Q: What does r²SCAN+rVV10 give for the LuFrSe2(11-20) surface [R-3m] (10.3 Å film)?
A: The surface energy σ is 0.62 J/m².

Task: estimate the DFT-HSE06 result for the BaLi4As2(11-20) surface [R-3m] (11.1 Å film).
Answer: surface energy σ 0.74 J/m²

Task: estimate the HSE03 result for the (11-20) surface of TiNb3CN3 [R3m] (4.6 Å film) (remark: doubtful: it includes the strain energy of another functional's geometry).
Answer: surface energy σ 2.80 J/m²

Q: What does TM give for the (110) surface of CuAuSn [F-43m] (6.4 Å film) (remark: doubtful: it includes the strain energy of another functional's geometry)?
A: The surface energy σ is 1.06 J/m².

Task: estimate the DFT-PBEsol result for the In2Pd2Sc(0001) surface [P-3m1] (10.9 Å film).
Answer: surface energy σ 1.08 J/m²

Task: estimate the DFT-PBEsol result for the PtTl2Cl6(111) surface [Fm-3m] (11.2 Å film).
Answer: surface energy σ 0.06 J/m²

Q: What does r²SCAN+D3(BJ)-ATM give for the Ru2Mo4NbTi(11-20) surface [R-3m] (11.0 Å film) (remark: doubtful: it includes the strain energy of another functional's geometry)?
A: The surface energy σ is 2.80 J/m².

Task: estimate the r²SCAN+SOC result for the CuAu2(001) surface [I4/mmm] (16.5 Å film) (remark: doubtful: it includes the strain energy of another functional's geometry).
Answer: surface energy σ 0.88 J/m²